First-principles data

Compound & System & Theory & Remark & Result \\
\hline
TiN(111) ending in a complete oxygen layer at the would-be nitrogen sites, with every third O atom bonded to H & MoCl5 adsorbed, 0.93 nm² supercell & transition-state theory on rev-vdW-DF2//r2SCAN+rVV10 & not checked against measurements; includes a rearrangement of the surface & Arrhenius activation energy of molecular desorption at 250 °C 1.54 eV; log10 k_des (k_des in s⁻¹) for desorption of the intact molecule at 150 °C -0.5; log10 k_des (k_des in s⁻¹) for desorption of the intact molecule at 250 °C 3.0; log10 k_des (k_des in s⁻¹) for desorption of the intact molecule at 350 °C 5.4; log10 k_des (k_des in s⁻¹) for desorption of the intact molecule at 450 °C 7.1 \\
a-SiO2 (4.1 Si-CH3/nm²) & RuO4 adsorbed, 1.45 nm² supercell & transition-state theory on optB88-vdW//r2SCAN+rVV10 & not checked against measurements; a lower, reacted state exists; one patch of a glass that a learned potential made; the slab may have a lower form & Arrhenius activation energy of molecular desorption at 250 °C 0.54 eV; log10 k_des (k_des in s⁻¹) for desorption of the intact molecule at 150 °C 8.8; log10 k_des (k_des in s⁻¹) for desorption of the intact molecule at 250 °C 10.0; log10 k_des (k_des in s⁻¹) for desorption of the intact molecule at 350 °C 10.9; log10 k_des (k_des in s⁻¹) for desorption of the intact molecule at 450 °C 11.4 \\
clean W(110) & tetrakis(dimethylamido)hafnium adsorbed on a full inhibitor layer of benzenethiol (bound by PhSH → C6H5* + S* + ½ H2; 2.0 per nm²), less one molecule per cell,, 1.48 nm² supercell & transition-state theory on r2SCAN+rVV10 & not checked against measurements; with estimated vibrations & Arrhenius activation energy of molecular desorption at 250 °C 1.79 eV; log10 of the prefactor of molecular desorption in s⁻¹ at 250 °C 23.7; log10 k_des (k_des in s⁻¹) for desorption of the intact molecule at 150 °C 2.3; log10 k_des (k_des in s⁻¹) for desorption of the intact molecule at 250 °C 6.4; log10 k_des (k_des in s⁻¹) for desorption of the intact molecule at 350 °C 9.2 \\
a-InGaZnO4 (6.9 OH/nm²) & (dimethylamino)trimethylsilane adsorbed, 1.16 nm² supercell & transition-state theory on optB88-vdW//r2SCAN+rVV10 & not checked against measurements; one patch of a glass that a learned potential made; the slab has a lower form & Arrhenius activation energy of molecular desorption at 250 °C 1.07 eV; log10 k_des (k_des in s⁻¹) for desorption of the intact molecule at 150 °C 6.6; log10 k_des (k_des in s⁻¹) for desorption of the intact molecule at 250 °C 9.0; log10 k_des (k_des in s⁻¹) for desorption of the intact molecule at 350 °C 10.6; log10 k_des (k_des in s⁻¹) for desorption of the intact molecule at 450 °C 11.8 \\
amorphous Al2O3 with 7.2 OH per nm² & bis(ethylcyclopentadienyl)ruthenium adsorbed on a full inhibitor layer of acetylacetone (enol) (bound by Hacac + OH* → C5H7O2* + H2O; 3.6 per nm²), 1.11 nm² cell & transition-state theory on HSE06-D3(BJ)//r2SCAN+rVV10 & not checked against measurements; crowded by its periodic images; one patch of a glass that a learned potential made; the slab has a lower form; with estimated vibrations & Arrhenius activation energy of molecular desorption at 250 °C 0.65 eV; log10 k_des (k_des in s⁻¹) for desorption of the intact molecule at 150 °C 10.5; log10 k_des (k_des in s⁻¹) for desorption of the intact molecule at 250 °C 12.0; log10 k_des (k_des in s⁻¹) for desorption of the intact molecule at 350 °C 13.0 \\
clean Mo(110) & MoCl5 adsorbed on a full inhibitor layer of HCOOH (bound by HCOOH → CHO2* + ½ H2; 7.2 per nm²), less one molecule per cell,, 1.54 nm² supercell & transition-state theory on optB88-vdW//r2SCAN+rVV10 & not checked against measurements; with estimated vibrations & Arrhenius activation energy of molecular desorption at 400 °C 2.13 eV; log10 k_des (k_des in s⁻¹) for desorption of the intact molecule at 250 °C -2.5; log10 k_des (k_des in s⁻¹) for desorption of the intact molecule at 400 °C 2.1; log10 k_des (k_des in s⁻¹) for desorption of the intact molecule at 550 °C 5.0 \\
native oxide of tungsten, modeled as amorphous WO3 with 4.1 OH per nm² & bis(ethylcyclopentadienyl)ruthenium adsorbed on a full inhibitor layer of bis(dimethylamino)dimethylsilane (bound by SiMe2(NMe2)2 + 2 H* → SiC4H13N* + C2H7N; 2.0 per nm²), less one molecule per cell,, 1.46 nm² supercell & transition-state theory on optB88-vdW//r2SCAN+rVV10 & not checked against measurements; one patch of a glass that a learned potential made; with estimated vibrations & Arrhenius activation energy of molecular desorption at 250 °C 1.28 eV; log10 k_des (k_des in s⁻¹) for desorption of the intact molecule at 150 °C 2.9; log10 k_des (k_des in s⁻¹) for desorption of the intact molecule at 250 °C 5.9; log10 k_des (k_des in s⁻¹) for desorption of the intact molecule at 350 °C 7.8 \\
AlN(0001), with NH2 on three in four of the top Al atoms and NH3 on the rest & MoCl5 adsorbed, 1.00 nm² cell & transition-state theory on r2SCAN+rVV10 & not checked against measurements; includes a surface proton's move; the polar slab has an unscreened field & Arrhenius activation energy of molecular desorption at 250 °C 1.25 eV; log10 of the prefactor of molecular desorption in s⁻¹ at 250 °C 19.5; log10 k_des (k_des in s⁻¹) for desorption of the intact molecule at 150 °C 4.6; log10 k_des (k_des in s⁻¹) for desorption of the intact molecule at 250 °C 7.5; log10 k_des (k_des in s⁻¹) for desorption of the intact molecule at 350 °C 9.4; log10 k_des (k_des in s⁻¹) for desorption of the intact molecule at 450 °C 10.8 \\
clean Ru(0001) & acetone adsorbed, 1.01 nm² supercell & transition-state theory on r2SCAN+rVV10 & - & Arrhenius activation energy of molecular desorption at 250 °C 1.25 eV; log10 of the prefactor of molecular desorption in s⁻¹ at 250 °C 18.6; log10 k_des (k_des in s⁻¹) for desorption of the intact molecule at 150 °C 3.7; log10 k_des (k_des in s⁻¹) for desorption of the intact molecule at 250 °C 6.6; log10 k_des (k_des in s⁻¹) for desorption of the intact molecule at 350 °C 8.5; log10 k_des (k_des in s⁻¹) for desorption of the intact molecule at 450 °C 9.9 \\
bare Cu(111) & tricarbonyl(2,3-dimethylbutadiene)ruthenium adsorbed on a full inhibitor layer of ethanol (bound by EtOH → C2H5O* + ½ H2; 4.7 per nm²), less one molecule per cell,, 1.48 nm² cell & transition-state theory on optB88-vdW//r2SCAN+rVV10 & not checked against measurements; with estimated vibrations & Arrhenius activation energy of molecular desorption at 250 °C 0.72 eV; log10 k_des (k_des in s⁻¹) for desorption of the intact molecule at 150 °C 9.8; log10 k_des (k_des in s⁻¹) for desorption of the intact molecule at 250 °C 11.5; log10 k_des (k_des in s⁻¹) for desorption of the intact molecule at 350 °C 12.6 \\
amorphous HfO2 with 6.7 OH per nm² & H2O adsorbed on a full inhibitor layer of hexanethiol (bound by HexSH + OH* → C6H13S* + H2O; 4.2 per nm²), 1.19 nm² cell & transition-state theory on HSE06-D3(BJ)//r2SCAN+rVV10 & r2SCAN+rVV10 missed its lab check on layers' densities and losses; one patch of a glass that a learned potential made & Arrhenius activation energy of molecular desorption at 250 °C 0.51 eV; log10 k_des (k_des in s⁻¹) for desorption of the intact molecule at 150 °C 9.9; log10 k_des (k_des in s⁻¹) for desorption of the intact molecule at 250 °C 11.1; log10 k_des (k_des in s⁻¹) for desorption of the intact molecule at 350 °C 11.9; log10 k_des (k_des in s⁻¹) for desorption of the intact molecule at 450 °C 12.4 \\
non-crystalline Si3N4 with 4.3 surface NH2 and 4.3 surface NH per square nanometer & tris(dimethylamino)silane adsorbed, 1.16 nm² supercell & transition-state theory on optB88-vdW//r2SCAN+rVV10 & not checked against measurements; one patch of a glass that a learned potential made; the reference surface relaxed to a lower form; the slab has a lower form & Arrhenius activation energy of molecular desorption at 250 °C 0.88 eV; log10 k_des (k_des in s⁻¹) for desorption of the intact molecule at 150 °C 7.7; log10 k_des (k_des in s⁻¹) for desorption of the intact molecule at 250 °C 9.7; log10 k_des (k_des in s⁻¹) for desorption of the intact molecule at 350 °C 11.1; log10 k_des (k_des in s⁻¹) for desorption of the intact molecule at 450 °C 12.0 \\
amorphous TiO2 with 4.1 OH per nm² & MoCl5 adsorbed on a full inhibitor layer of ethanol (bound by EtOH + OH* → C2H5O* + H2O; 4.1 per nm²), less one molecule per cell,, 1.46 nm² cell & transition-state theory on HSE06-D3(BJ)//r2SCAN+rVV10 & not checked against measurements; one patch of a glass that a learned potential made; with estimated vibrations & Arrhenius activation energy of molecular desorption at 400 °C 1.48 eV; log10 k_des (k_des in s⁻¹) for desorption of the intact molecule at 250 °C 4.3; log10 k_des (k_des in s⁻¹) for desorption of the intact molecule at 400 °C 7.5; log10 k_des (k_des in s⁻¹) for desorption of the intact molecule at 550 °C 9.5 \\
bare Pt(111) & dicarbonyl(methylcyclopentadienyl)(nitrosyl)molybdenum adsorbed, 1.07 nm² cell & transition-state theory on rev-vdW-DF2//r2SCAN+rVV10 & this method missed its lab check on desorption; its electronic state is in doubt & Arrhenius activation energy of molecular desorption at 250 °C 2.64 eV; log10 k_des (k_des in s⁻¹) for desorption of the intact molecule at 150 °C -12.2; log10 k_des (k_des in s⁻¹) for desorption of the intact molecule at 250 °C -6.2; log10 k_des (k_des in s⁻¹) for desorption of the intact molecule at 350 °C -2.2; log10 k_des (k_des in s⁻¹) for desorption of the intact molecule at 450 °C 0.8 \\
bare Co(0001) & tricarbonyl(trimethylenemethane)ruthenium adsorbed, 0.84 nm² cell & transition-state theory on rev-vdW-DF2//r2SCAN+rVV10 & this method missed its lab check on desorption; the adsorbed molecule has a nearly broken bond & Arrhenius activation energy of molecular desorption at 250 °C 2.72 eV; log10 k_des (k_des in s⁻¹) for desorption of the intact molecule at 150 °C -13.8; log10 k_des (k_des in s⁻¹) for desorption of the intact molecule at 250 °C -7.6; log10 k_des (k_des in s⁻¹) for desorption of the intact molecule at 350 °C -3.4; log10 k_des (k_des in s⁻¹) for desorption of the intact molecule at 450 °C -0.4 \\